Computed values

crystal, symmetry, system, functional, remark, result
"Si(100)-(2×1), with one H on each dimer atom", -, "reaction Si-H* + AlCl3 → Si-Cl* + AlHCl2 (ligand's swap with surface hydrogen), 1.18 nm² cell", transition-state theory on HSE06-D3(BJ)//r²SCAN+rVV10, not checked against measurements; the products lie above the transition state, "log10 of the rate of crossing the barrier in s⁻¹ (from the gas at 1 Torr, per free site, 200 °C) 1.5; log10 of the rate of crossing the barrier in s⁻¹ (from the gas at 1 Torr, per free site, 300 °C) 1.5; log10 of the rate of crossing the barrier in s⁻¹ (from the gas at 1 Torr, per free site, 400 °C) 1.5; log10 of the rate constant of crossing the barrier in s⁻¹ (from the adsorbed state, 100 °C) 1.2; log10 of the rate constant of crossing the barrier in s⁻¹ (from the adsorbed state, 200 °C) 3.6; log10 of the rate constant of crossing the barrier in s⁻¹ (from the adsorbed state, 300 °C) 5.1"
a-In-Ga-O (cation ratio In:Ga = 2:1), -, "O atom (bonded to 3 In and 1 Ga; 2.82 Å from the defect) at an O vacancy (charge +2; the missing O was bonded to 1 In and 2 Ga; nearest metals Ga at 2.6 Å, In at 2.7 Å, In at 2.9 Å, Ga at 2.9 Å and Ga at 3.5 Å)", LAK on r²SCAN geometries, such values missed their lab check; a learned potential made the glass; includes a lasting rearrangement of the glass, quadrupole coupling C_Q of ¹⁷O 3.40 MHz
α-quartz SiO2, P3221, "Zr on Si's site next to interstitial Cu, charge +1, atom: O with 1 Si at 1.63 Å, 1 Zr at 2.00 Å and 1 Cu at 2.04 Å, 2.0 Å from the defect", r²SCAN ΔSCF, such values missed their lab check, core-level O 1s binding-energy shift (relative to the perfect crystal) 0.49 eV; initial-state part of the O 1s shift (relative to the perfect crystal) 1.33 eV; final-state (screening) part of the O 1s shift (relative to the perfect crystal) -0.84 eV
"HNMe2 adsorbed on fluorinated monoclinic ZrO2(001), with 7.5 bridging F per nm²", -, "intact molecule, surface coverage 0.93 nm^-2", ωB97M-V//r²SCAN+rVV10, not checked against measurements, adsorption energy (negative if bound) -1.73 eV
cuprite Cu2O, -, "Mg-for-Cu substitution, total magnetic moment 1 μB for q = 0 and 0 μB for q = -1, metastable configuration at q = 0", DD-r²SCAN, such values missed their lab check, "relaxation energy (charge 0, from the geometry of charge -1) 0.19 eV; Huang Rhys factor (charge 0, from the geometry of charge -1) 18; effective phonon energy (charge 0, along the 0/-1 configuration coordinate) 9 meV; relaxation energy (charge -1, from the geometry of charge 0) 0.18 eV; Huang Rhys factor (charge -1, from the geometry of charge 0) 16; effective phonon energy (charge -1, along the 0/-1 configuration coordinate) 9 meV"
monoclinic HfO2, P21/c, "Lu on Hf's site next to Sn on Hf's site, charge 0, spin 1/2, about C1 symmetry, nucleus: Hf with 7 O at 2.00 to 2.32 Å, 2.15 Å from the atom with the most spin", HSE06 hybrid DFT, the isotropic part lacks core polarization, isotropic ¹⁷⁷Hf hyperfine coupling a -25.1 MHz; axial ¹⁷⁷Hf hyperfine coupling b (A∥ = a + 2b) 1.11 MHz
cleavage of the Si–O bond by H3PO4 in water for the SiF3-OSiH3 cluster model of SiO2, -, "1 further explicit water, etchant at 1 M, a competing associative pathway, the lowest found being a different one", ωB97M-V/SMD//B3LYP-D4, this method missed its lab check, Gibbs energy barrier at 25 °C (largest rise from the reactants or any minimum reached first) 57.4 kJ/mol
monoclinic (P21/c) Hf0.5Zr0.5O2 with Y on 6.25% of the cation sites and H on 3.12% of the anion sites, -, "stress-free, one quasi-random Hf15Zr15Y2O62H2 cell", r²SCAN+rVV10, not checked against measurements, shortest edge of the pseudocubic cell 5.134 Å; middle edge of the pseudocubic cell 5.203 Å; longest edge of the pseudocubic cell 5.305 Å
Si–N bond cleavage by aqueous NH2O⁻ in the silicon nitride cluster model Si(NH2)3-N(SiH3)2, -, "extra explicit waters: 3, etchant: 1 M, mechanism: associative", ωB97M-V/SMD//B3LYP-D4, this method missed its lab check, electronic energy of the product complex relative to the separated reactants -79.1 kJ/mol
amorphous Ga-Zn oxide (Ga:Zn = 1:1), -, "Ga atom (bonded to 4 O at 1.83 to 1.91 Å), defect-free, quenched sample 5", r2SCAN meta-GGA, such values missed their lab check; a learned potential made the glass, quadrupole coupling C_Q of ⁷¹Ga 16.9 MHz; field-gradient asymmetry η 0.43
Ru diffusion along the Σ3 (111)[1-10] symmetric tilt grain boundary in fcc Rh, -, -, GGA-PBEsol, the same calculation in r2SCAN missed its lab check; not relaxed in its magnetic state, segregation energy from its most stable site in bulk Rh (negative if bound) -0.02 eV
amorphous In-Ga-Zn oxide (In:Ga:Zn = 2:3:1), -, "O atom (bonded to 2 In and 1 Ga; 2.91 Å from the defect) at an O vacancy with one H 4.2 Å away (charge -1; as H on metal; the missing O was bonded to 2 In and 2 Ga; the metals nearest to the vacant site are In at 1.6 Å, Zn at 1.8 Å, Ga at 1.9 Å, Ga at 3.1 Å and Ga at 3.6 Å)", r2SCAN meta-GGA, "not checked against measurements; a learned potential made the glass; it may ionize in a larger cell; metals trap two of the electrons, and in HSE06 such forms are almost never as stable as charge +1; without the cell's charged background, about 0.2 eV higher per unit of positive charge; with the core hole its sign may differ", initial-state O 1s binding-energy shift (relative to its element's mean in the defect-free film) -0.21 eV; initial-state O 1s binding-energy shift (relative to the same atom without the defect) -0.04 eV
a-In-Ga-O (cation ratio In:Ga = 1:2), -, "O atom (bonded to 1 In and 2 Ga at 1.87 to 2.13 Å), sample 5, generated by quenching, no defect introduced", r2SCAN meta-GGA, such values missed their lab check; a learned potential made the glass, quadrupole coupling C_Q of ¹⁷O 5.19 MHz; field-gradient asymmetry η 0.38
wurtzite ZnO, P63mc, "Na on Zn's site next to a vacancy of O, charge -1, Cs symmetry, atom: the defect's Na, with 3 O as neighbours", r2SCAN meta-GGA, -, "on-site force constant (stiffest axis, with all other atoms held) 7.42 eV/Å²; on-site force constant (middle axis, with all other atoms held) 6.57 eV/Å²; on-site force constant (softest axis, with all other atoms held) 3.69 eV/Å²"
amorphous Ga-Zn oxide (Ga:Zn = 5:1), -, "O atom (bonded to 3 Ga; 2.39 Å from the defect) at interstitial H (charge +1; as a hydroxyl; nearest metals Ga at 2.3 Å, Ga at 2.4 Å, Ga at 2.7 Å, Ga at 2.9 Å and Ga at 3.1 Å)", r2SCAN meta-GGA, "not checked against measurements; a learned potential made the glass; without the cell's charged background, about 0.2 eV higher per unit of positive charge; with the core hole its sign may differ", initial-state O 1s binding-energy shift (relative to its element's mean in the defect-free film) 0.16 eV; initial-state O 1s binding-energy shift (relative to the same atom without the defect) -0.11 eV
TS of the protolysis SiCl(CH3)(NH2)2(g) + NH3(g) → SiCl(NH2)3(g) + CH4(g), -, singlet reaction channel, ωB97X-D3(BJ), -, Si-C distance (breaking bond) 2.29 Å; Si-C Mayer bond order (breaking bond) 0.57; H-N distance (breaking bond) 1.24 Å; H-N Mayer bond order (breaking bond) 0.48; Si-N distance (forming bond) 1.84 Å; Si-N Mayer bond order (forming bond) 0.79
Si2N2O, Cmc21, "sinoite structure, axes c < b < a, in tension along [100], other stresses relaxed", RPBE, not checked against measurements; in r2SCAN an instability sets in before the peak, engineering tensile strain at the peak stress 32.5 %
Ni3Si, Pm-3m, "dissolved Mg, rich limits set by the pure elements or spontaneous vacancies, ignoring other compounds", r2SCAN meta-GGA, not checked against measurements, "equilibrium activation energy of diffusion as an interstitial, from its most stable site (Ni-rich) 6.05 eV; equilibrium activation energy of diffusion as an interstitial, from its most stable site (Si-rich) 5.66 eV"
a free-standing (-111) film of 6 cation layers cut from monoclinic (P21/c) ZrO2, -, "bare, doped with 1 Ce for Zr per 44 Å² cell, dopants in the second cation layer", one-shot HSE06 on r²SCAN+rVV10 orbitals and geometries, not checked against measurements, solution energy (taking up fluorite CeO2 and giving off monoclinic ZrO2) 0.693 eV per Ce
amorphous Ga2O3, -, "O atom (bonded to 3 Ga; 3.32 Å from the defect) at interstitial H (charge -1; as a hydroxyl; nearest metals Ga at 2.4 Å, Ga at 2.5 Å, Ga at 2.8 Å, Ga at 3.0 Å and Ga at 3.0 Å)", LAK on r²SCAN geometries, such values missed their lab check; a learned potential made the glass; metals trap two of the electrons; includes a lasting rearrangement of the glass, quadrupole coupling C_Q of ¹⁷O 6.07 MHz
a-HfAl2O5, -, "reaction Hf-O + NH3 → Hf-NH2 + H-O of one molecule with one Hf-O bond, one representative bond of length 2.12 Å between the attacked Hf (bound to 6 O) and the departing O (bound to 2 Al and 1 Hf, at 117° and 132° to the bond)", rev-vdW-DF2 on r²SCAN+rVV10 geometries, not checked against measurements; a learned potential made the glass; other bonds change too; the search is unsure in glasses with a metal, energy of the molecule beside the bond before it reacts (relative to the free gas and the empty glass) 0.55 eV
GaN, -, "F-for-N substitution adjacent to a Be-for-Ga substitution, charge +1, atom: F with 3 Ga at 2.10 to 2.15 Å and 1 Be at 2.60 Å, part of the defect", HSE06 ΔSCF on r²SCAN geometries, "such values missed their lab check, which had only other elements", core-level F 1s binding-energy shift (relative to F on N's site at charge +2) -0.59 eV
elementary step CH3CH2CH3* + * → CH3CHCH3* + H* on W(110), -, -, harmonic transition-state theory on RPBE//rev-vdW-DF2, -, "log10 of the backward rate constant in s⁻¹ (300 °C, per site at unit coverages) 5.9; log10 of the reaction probability per collision from the gas (300 °C) -11.6"
gaseous imidazole, -, -, binary-encounter-Bethe (BEB) theory on G0W0 levels//ωB97X-D3(BJ), not checked against measurements, total electron-impact ionization cross section at 10 eV 0.166 Å²; total electron-impact ionization cross section at 12 eV 0.798 Å²; total electron-impact ionization cross section at 15 eV 1.83 Å²; total electron-impact ionization cross section at 20 eV 3.98 Å²; total electron-impact ionization cross section at 30 eV 7.35 Å²; total electron-impact ionization cross section at 50 eV 10.3 Å²
single Sn adatom at a close-packed step of fcc Co(100), -, -, RPBE, -, distance to the nearest Co atom (at the step's foot) 2.66 Å; Bader charge (at the step's foot) 0.20 e; magnitude of its Hirshfeld spin moment (at the step's foot) 0.15 μB
"a-InGaZnO4 (low density, 5.24 g/cc)", -, "Ga atom (bonded to 4 O; 2.70 Å from the defect) at an O vacancy with one H 3.9 Å away (charge -1; as H on metal; the missing O was bonded to 2 In and 1 Ga; the metals nearest to the vacant site are In at 1.6 Å, In at 2.0 Å, In at 2.9 Å, In at 3.5 Å and Ga at 3.5 Å)", HSE06 on r²SCAN geometries, "such values missed their lab check; a learned potential made the glass; metals trap two of the electrons, and in HSE06 such forms are almost never as stable as charge +1", quadrupole coupling C_Q of ⁷¹Ga 9.3 MHz
AlN, -, "Si-for-Al substitution adjacent to a Hf-for-Al substitution, charge +1, spin 1/2, about C1 symmetry, nucleus: Al with 4 N at 1.86 to 1.89 Å, 3.18 Å from the atom with the most spin", PBEsol on HSE06 geometries, sensitive to the k-mesh; the isotropic part lacks core polarization, isotropic ²⁷Al hyperfine coupling a 38.3 MHz; axial ²⁷Al hyperfine coupling b (A∥ = a + 2b) 2.05 MHz
RP-type layered perovskite Ca4Zr3O10, -, "film orientation: (001), biaxial strain: -2%, SG: P21/c", GGA-PBEsol, not checked against measurements; the Ruddlesden-Popper cell can't hold tilts that may lower it, strain energy relative to the stress-free cell 216.6 meV per formula unit; mean in-plane stress (positive if tensile) -5.9 GPa
hexagonal MoP, "P-6m2, No. 187", "freestanding 0.84-nm-thick (10-10)-oriented thin film, 6 atomic planes, asymmetric terminations, P-terminated upper surface with an ordered array of 9.7 O adatoms per nm², 300 K, current parallel to [0001]", PBEsol + non-self-consistent spin-orbit coupling on rescaled r²SCAN geometries, not checked against measurements, ballistic conductance per width 4.38 G₀/nm; ballistic conductance per cross-sectional area 0.406 ×10¹⁵ S/m²; ratio to the bulk's ballistic conductance per area 0.536; ratio to the bulk's conductivity (at the same constant relaxation time) 0.249; ratio to the clean film's ballistic conductance (along the same crystal direction) 0.506
GaP, -, "Ga vacancy adjacent to an O-for-P substitution, charge -1, spin 1/2, about C1 symmetry, nucleus: Ga with 4 P at 2.33 to 2.38 Å, 2.33 Å from the atom with the most spin", PBEsol on HSE06 geometries, the isotropic part lacks core polarization, isotropic ⁶⁹Ga hyperfine coupling a -18.0 MHz; axial ⁶⁹Ga hyperfine coupling b (A∥ = a + 2b) 1.74 MHz
cubic NbN, "Fm-3m, No. 225", "compressed along the [111] axis, cell otherwise free to relax", GGA-PBEsol, "not checked against measurements; in r2SCAN the structure is unstable, or nearly so, even before it's strained; earlier instabilities weren't tested", ideal compressive strength (first peak of the true stress) 37.4 GPa; engineering compressive strain at the peak stress 18 %
"free-standing HfO2 slab (parent phase: polar orthorhombic Pca21, orientation: (100), cation layers: 6)", -, "c-polar, 1×2 surface cell (51 Å²), clean faces, 1 Ta_Hf + 1 N_O, both at the second cation layer", LDA on r²SCAN+rVV10 geometries, the same calculation in r2SCAN+rVV10 missed its lab check; the doped film is only metastable; the doped film is only metastable with the dopants in the middle, segregation energy from the film's middle (negative if favorable) -0.210 eV per Ta